DFT results

We ran HSE06 on interstitial hydrogen near the interface of a HfO₂ layer on In-terminated InP(001) (6.2 Å into the InP from interface 2, the lower cation-terminated (001) face of InP against HfO2, bonded to 1 P at charge +1, bonded to 1 In at charge -1) (remark: one site in one model; a metastable level; its depth differs with its charge; this method missed its lab check; includes rebonding) and found that its position of the vertical 0 → -1 level above the top of the valence band of InP is 1.89 eV, its relaxation energy after the vertical transition from charge 0 to -1 is 0.95 eV, its position of the vertical -1 → 0 level above the top of the valence band of InP is 0.00 eV, its relaxation energy after the vertical transition from charge -1 to 0 is 0.94 eV and its 1D configuration coordinate offset ΔQ, charge states 0/-1 is 7.6 amu^½ Å.